DFT results

Q: What does r2SCAN give for HfTiNb3 intermetallic (Cmcm)?
A: The Ti–Nb nearest-neighbor distance is 2.81 Å, the nearest-neighbour Nb–Nb distance is 2.82 Å and the Hf–Nb nearest-neighbor distance is 2.89 Å.

Task: estimate the r²SCAN+rVV10 result for Ba4AsS2Br (P2/m).
Answer: E_hull 34 meV per atom, atomization energy per atom 4.59 eV per atom and mass density 4.57 g/cc

Task: estimate the r2SCAN result for ScPd2Al2 (C2/m).
Answer: elastic tensor component C46 -3.7 GPa

Task: estimate the r2SCAN result for Sc2Ir2Ga3Al (Cm).
Answer: CIELAB lightness L* 77, a* coordinate in CIELAB color space 2, b* value 6 and C* 7

Q: What does r2SCAN give for SrPtCu2 intermetallic (Pmmn)?
A: The average partial charge on strontium by Bader partitioning is 1.40 e, the average partial charge on platinum by Bader partitioning is -1.22 e and the average partial charge on copper by Bader partitioning is -0.09 e.

Q: What does r2SCAN give for Hf4Zr3In intermetallic (Immm)?
A: The unscreened Drude plasma energy is 3.01 eV, the lowest principal unscreened plasma frequency is 2.65 eV, the lowest-energy plasmon is 16.55 eV, the plasmonic quality factor −ε1/ε2 at 633 nm is 0.15, the αs (opaque sample) is 39 % and the VLT (10 nm film) is 21 %.

Q: What does r2SCAN give for the sodium thallium fluoride NaTlF4 (P3121)?
A: The Tl–F nearest-neighbor distance is 2.12 Å and the Na–F nearest-neighbor distance is 2.38 Å.

Task: estimate the r2SCAN result for Pd6CuZn2 (Fmmm).
Answer: unscreened Drude plasma energy 6.16 eV, lowest principal unscreened plasma frequency 6.05 eV, plasmonic quality factor −ε1/ε2 at 633 nm 0.51, αs (opaque sample) 34 %, VLT (10 nm film) 29 % and bandwidth of hyperbolic dispersion 0.00 eV

Task: estimate the r²SCAN shifted to the HSE06 gap result for Na2YbMoO4(PO4) (Ibca).
Answer: index of refraction for a-polarized light (589 nm) 1.63, n (E ∥ b, λ = 589 nm) 1.68 and n (E ∥ c, λ = 589 nm) 1.65

Task: estimate the r²SCAN+rVV10 result for CsYCdTe3 (Cmcm).
Answer: m*h,a 0.22 m_0, hole effective mass along c 1.1 m_0 and effective mass of holes in the b direction 2.3 m_0

Task: estimate the r2SCAN result for HoCd3 intermetallic (Cmcm).
Answer: Ho 5d projected DOS at the Fermi level (states/eV per Ho atom) 1.01 and Cd 4d projected DOS at the Fermi level (states/eV per Cd atom) 0.010

Task: estimate the r2SCAN result for SrPdAl3 intermetallic (Cmcm).
Answer: ρλ along the worst axis 24.6 ×10⁻¹⁶ Ω m²

Task: estimate the r2SCAN result for Ca2Au4Zn3In intermetallic (P-4m2).
Answer: unscreened Drude plasma energy 5.25 eV, lowest principal unscreened plasma frequency 3.66 eV, lowest-energy plasmon 8.23 eV, plasmonic quality factor −ε1/ε2 at 633 nm 1.6, αs (opaque sample) 22 % and VLT (10 nm film) 35 %

Q: What does r²SCAN shifted to the HSE06 gap give for CsGeF5 (Imma)?
A: The n∞ is 1.42, the ε_inf is 2.01, the 589 nm refractive index is 1.43, the Δn(λ → ∞) is 0.005, the 589 nm birefringence is 0.005 and the Abbe number Vd is 95.

Task: estimate the r2SCAN result for Ca3ScIn12 (P4/mmm).
Answer: ρλ along the worst axis 14.6 ×10⁻¹⁶ Ω m²

Q: What does r2SCAN give for Ti4NbC3N2 (R-3m)?
A: The real part of the dielectric constant at a wavelength of 633 nm is 1.3 and the ε2 at 633 nm is 6.6.

Q: What does r²SCAN+U give for the copper zinc tungsten oxide Cu4ZnW5O20 (P1)?
A: The net magnetization is 0.00 Bohr magnetons per atom.

Task: estimate the GW (G0W0 from HSE06) result for PbSn3Te4 (Cmmm).
Answer: theoretical Eg^dir 0.31 eV, Z factor at the valence band edge 0.77 and quasi-particle pole strength at the conduction band bottom 0.77

Task: estimate the r2SCAN result for the magnesium nickel ruthenium phosphide MgNiRuP2 (I-4m2).
Answer: V/N 13.9 Å³/atom

Q: What does r²SCAN+rVV10 give for the rubidium vanadium selenide RbVSe2 (Fddd)?
A: The average partial charge on rubidium by Bader partitioning is 0.82 e, the average partial charge on vanadium by Bader partitioning is 1.27 e and the average partial charge on selenium by Bader partitioning is -1.05 e.

Q: What does r2SCAN give for the potassium holmium yttrium oxide K3Ho2YO6 (C2/m) (remark: 4f levels left out)?
A: The E_hull is 0.0 meV per atom and the mass density is 5.52 g/cc.

Task: estimate the r²SCAN+rVV10 result for the thallium bismuth cadmium chloride TlBiCdCl6 (P-31c).
Answer: E_form -1.29 eV per atom

Task: estimate the r2SCAN result for Y3Mn2Ni7 intermetallic (R-3m).
Answer: log-log slope of magnetic moment versus volume 0.70 and bulk modulus B 125 GPa

Task: estimate the r2SCAN result for SrMgAu2Zn intermetallic (I-4m2).
Answer: unscreened Drude plasma energy 5.32 eV, lowest principal unscreened plasma frequency 4.83 eV, lowest-energy plasmon 8.34 eV, plasmonic quality factor −ε1/ε2 at 633 nm 1.4, αs (opaque sample) 27 % and VLT (10 nm film) 34 %